Formula; Space group; Theory; Remark; Result
Ti2AlN; P63/mmc; the RPA on formation and cohesion (on r²SCAN's orbitals); from hcp Ti; formation energy by the RPA -1.177 eV per atom
hexagonal Ba₃SbBO₃; P6₃/mmc; the RPA on formation and cohesion (on r²SCAN's orbitals); -; "formation energy by the RPA -2.55 eV per atom; cohesive energy by the RPA 5.18 eV per atom"